Simulation summary

According to r2SCAN+U, Na2Co(SeO4)2·2H2O (space group P-1) has an elastic stiffness C44 of 24.7 GPa, an elastic stiffness C55 of 24.0 GPa, an elastic stiffness C66 of 21.3 GPa, an elastic stiffness C14 of 5.1 GPa, an elastic stiffness C15 of -0.8 GPa and an elastic stiffness C16 of -12.2 GPa.
At the r2SCAN+rVV10 level, InSiSe3 (space group C2/m) shows an elastic stiffness C46 of 2.8 GPa.
According to r2SCAN+U, MnV3(PO4)6 (space group No. 1) has an elastic stiffness C45 of 1.3 GPa, an elastic stiffness C46 of -10.6 GPa and an elastic stiffness C56 of -6.3 GPa.
According to DFT (r2SCAN), K5U2O4F9 (space group No. 15) has an elastic stiffness C46 of 1.0 GPa.
According to DFT (r2SCAN), Ca2MgSn2 (space group No. 127) has an elastic stiffness C11 of 74.3 GPa, an elastic stiffness C12 of 31.4 GPa, an elastic stiffness C13 of 23.0 GPa, an elastic stiffness C33 of 81.5 GPa, an elastic stiffness C44 of 29.7 GPa and an elastic stiffness C66 of 41.7 GPa.
At the DFT (r2SCAN) level, HfTi2Ni3PdAs4 (space group No. 6) shows an elastic stiffness C46 of 0.3 GPa.
According to r2SCAN+rVV10, C16H12CdCl2N4O2 (space group No. 15) has an elastic stiffness C46 of -0.5 GPa.
At the r2SCAN+rVV10 level, TiSnS3 (space group No. 11) shows an elastic stiffness C44 of 7.0 GPa, an elastic stiffness C55 of 17.2 GPa, an elastic stiffness C66 of 37.0 GPa, an elastic stiffness C15 of 4.7 GPa, an elastic stiffness C25 of -2.9 GPa and an elastic stiffness C35 of 0.9 GPa.
According to r2SCAN+rVV10, (O2)Sb(Cl2)F6 (space group No. 2) has an elastic stiffness C45 of -1.2 GPa, an elastic stiffness C46 of 0.3 GPa and an elastic stiffness C56 of 3.7 GPa.
At the r2SCAN+rVV10 level, Ga4GeSb2Te (space group I-42m) shows an elastic stiffness C11 of 86.9 GPa, an elastic stiffness C12 of 39.8 GPa, an elastic stiffness C13 of 39.3 GPa, an elastic stiffness C33 of 88.2 GPa, an elastic stiffness C44 of 43.1 GPa and an elastic stiffness C66 of 43.2 GPa.
According to DFT (r2SCAN), ZrRhIr2 (space group P4/mmm) has an elastic stiffness C11 of 419 GPa, an elastic stiffness C12 of 182 GPa, an elastic stiffness C13 of 206 GPa, an elastic stiffness C33 of 400 GPa, an elastic stiffness C44 of 193 GPa and an elastic stiffness C66 of 189 GPa.
According to DFT (r2SCAN), Fe3NiSb4 (space group No. 10) has an elastic stiffness C44 of 35.8 GPa, an elastic stiffness C55 of 66.1 GPa, an elastic stiffness C66 of 69.7 GPa, an elastic stiffness C15 of -0.9 GPa, an elastic stiffness C25 of 4.3 GPa and an elastic stiffness C35 of -7.5 GPa.
At the r2SCAN+rVV10 level, Y2Te5O13 (space group No. 2) shows an elastic stiffness C44 of 23.5 GPa, an elastic stiffness C55 of 36.1 GPa, an elastic stiffness C66 of 26.5 GPa, an elastic stiffness C14 of 6.5 GPa, an elastic stiffness C15 of -0.9 GPa and an elastic stiffness C16 of 1.8 GPa.
According to DFT (r2SCAN), Nb2CS MAX phase (space group P63/mmc) has an elastic stiffness C11 of 299 GPa, an elastic stiffness C12 of 108 GPa, an elastic stiffness C13 of 160 GPa, an elastic stiffness C33 of 330 GPa and an elastic stiffness C44 of 119 GPa.
At the DFT (r2SCAN) level, La2Ni3PtSi4 (space group P-4m2) shows an elastic stiffness C11 of 229 GPa, an elastic stiffness C12 of 60.2 GPa, an elastic stiffness C13 of 105 GPa, an elastic stiffness C33 of 202 GPa, an elastic stiffness C44 of 95.9 GPa and an elastic stiffness C66 of 27.4 GPa.
According to DFT (r2SCAN), kröhnkite (Na2Cu(SO4)2·2H2O) has an elastic stiffness C11 of 67.5 GPa, an elastic stiffness C12 of 27.0 GPa, an elastic stiffness C13 of 28.1 GPa, an elastic stiffness C22 of 93.2 GPa, an elastic stiffness C23 of 27.2 GPa and an elastic stiffness C33 of 92.2 GPa.
At the r2SCAN+rVV10 level, α-vanadium(V) oxide shows an elastic stiffness C11 of 270 GPa, an elastic stiffness C12 of 131 GPa, an elastic stiffness C13 of 41.8 GPa, an elastic stiffness C22 of 221 GPa, an elastic stiffness C23 of 56.9 GPa and an elastic stiffness C33 of 48.8 GPa.
At the DFT (r2SCAN) level, Ni2ZnAl2 (space group No. 127) shows an elastic stiffness C11 of 235 GPa, an elastic stiffness C12 of 101 GPa, an elastic stiffness C13 of 113 GPa, an elastic stiffness C33 of 196 GPa, an elastic stiffness C44 of 98.7 GPa and an elastic stiffness C66 of 65.3 GPa.
At the DFT (r2SCAN) level, Ag5Sc2F12 (space group No. 12) (remark: elastically unstable) shows an elastic stiffness C11 of 92.1 GPa, an elastic stiffness C12 of 49.7 GPa, an elastic stiffness C13 of 50.6 GPa, an elastic stiffness C22 of 88.9 GPa, an elastic stiffness C23 of 26.9 GPa and an elastic stiffness C33 of 101 GPa.
At the DFT (r2SCAN) level, NaSH (space group P21/m) shows an elastic stiffness C44 of 9.7 GPa, an elastic stiffness C55 of 12.8 GPa, an elastic stiffness C66 of 14.2 GPa, an elastic stiffness C15 of 2.5 GPa, an elastic stiffness C25 of -6.2 GPa and an elastic stiffness C35 of 1.1 GPa.
According to DFT (r2SCAN), CaLaPd2As2 (space group No. 164) has an elastic stiffness C11 of 173 GPa, an elastic stiffness C12 of 101 GPa, an elastic stiffness C13 of 39.8 GPa, an elastic stiffness C33 of 108 GPa, an elastic stiffness C44 of 32.5 GPa and an elastic stiffness C14 of -7.8 GPa.
According to DFT (r2SCAN), Ca4AgAl (space group No. 123) has an elastic stiffness C11 of 52.0 GPa, an elastic stiffness C12 of 11.4 GPa, an elastic stiffness C13 of 20.1 GPa, an elastic stiffness C33 of 38.4 GPa, an elastic stiffness C44 of 19.4 GPa and an elastic stiffness C66 of 16.6 GPa.
According to DFT (r2SCAN), ZrCoAl (space group No. 62) has an elastic stiffness C44 of 87.5 GPa, an elastic stiffness C55 of 10.1 GPa and an elastic stiffness C66 of 64.5 GPa.
At the DFT (r2SCAN) level, LiMgInMo3O12 (space group No. 2) shows an elastic stiffness C11 of 135 GPa, an elastic stiffness C12 of 41.7 GPa, an elastic stiffness C13 of 33.0 GPa, an elastic stiffness C22 of 109 GPa, an elastic stiffness C23 of 54.9 GPa and an elastic stiffness C33 of 97.9 GPa.